Simulation summary

- theta-TaN, Sb substitutional on Ta: RPBE (remark: not checked against measurements) lowest eigenvalue of the elastic dipole tensor (positive for lattice expansion) 7.8 eV, intermediate eigenvalue of the elastic dipole tensor (positive for lattice expansion) 7.8 eV, highest principal component of the elastic dipole tensor, P_max (positive for expansion of the host) 17.7 eV
- m-ZrO₂, Inᵢ diffusion, path: the lowest for long-range travel within one plane, charge +3: DFT (PBEsol) (remark: not checked against measurements) migration barrier 2.06 eV
- the aqueous oxidation of the Si-Ge bond of Si(GeH3)2F-GeH3 (a cluster model of SiGe) by peracetic acid, 3 further explicit waters, etchant at 1 mol/L, multistep oxidation: ωB97M-V/SMD//B3LYP-D4 (remark: this method missed its lab check; ωB97M-V's barriers for Ge and SiGe are far above those from measured etch rates) Gibbs energy of activation at 25 °C taken as the largest increase from the reactants or any preceding minimum 80.7 kJ mol⁻¹, log₁₀(k_TST/s⁻¹) per bond (25 °C, [etchant] = 1 M) -1.3, per-bond log_10(k_TST/L mol⁻¹ s⁻¹) at 25 °C in the dilute limit -1.3
- 2H-WSe₂ [P6₃/mmc], Co at an interstitial site: HSE06 hybrid DFT (remark: a lower state may be missing; this method missed its lab check on levels) luminescence band width at 300 K for capture of a hole by the defect with charge 0 0.23 eV
- amorphous SiO₂ with 4.1 OH/nm², reaction O-H* + AlMe2(OiPr) → O-AlMe2* + iPrOH (AlMe2(OiPr) = isopropoxodimethylaluminium) at a full inhibitor layer of (dimethylamino)trimethylsilane (bound by SiMe3(NMe2) + H* → SiC3H9* + C2H7N; 2.8 per nm²), 1.45 nm² cell, gas at 10 Pa: transition-state theory on optB88-vdW//r2SCAN+rVV10 (remark: not checked against measurements; one patch of a glass that a learned potential made; the slab has a lower form; with estimated vibrations) log10(net TOF / s⁻¹) at 150 °C, without competing reactions -4.5, log10(net TOF / s⁻¹) at 250 °C, without competing reactions -4.5, log10(net TOF / s⁻¹) at 350 °C, without competing reactions -4.5
- gas-phase reaction P(CF3)3 → P(CF3)2 + CF3: a collision-limit estimate on r2SCAN-D4//PBE0-D3(BJ) (remark: not checked against measurements) maximum possible log10 k∞ at 200 °C, k∞ in s⁻¹ -9.0, maximum possible log10 k∞ at 300 °C, k∞ in s⁻¹ -3.9, maximum possible log10 k∞ at 400 °C, k∞ in s⁻¹ -0.3
- clean C54-TiSi₂(001) surface, tetrakis(dimethylamido)hafnium adsorbed on a full inhibitor layer of acetic acid (bound by AcOH → C2H3O2* + H*; 3.2 per nm²), less one molecule per cell,, 1.57 nm² cell: transition-state theory on optB88-vdW//r2SCAN+rVV10 (remark: not checked against measurements; the slab has a lower form; with estimated vibrations) Arrhenius Ea for molecular desorption at 250 °C 1.72 eV, decadic logarithm of the molecular desorption rate constant in s⁻¹ at 150 °C 3.5, decadic logarithm of the molecular desorption rate constant in s⁻¹ at 250 °C 7.5, decadic logarithm of the molecular desorption rate constant in s⁻¹ at 350 °C 10.1
- P21/c monoclinic Hf₀.₅Zr₀.₅O₂ with cation-site V (6.25%) and anion-site N (3.12%), stress-free, one quasi-random Hf15Zr15V2O62N2 cell: HSE06 hybrid DFT (remark: not checked against measurements) theoretical VBM–CBM gap (counting any defect levels) 4.03 eV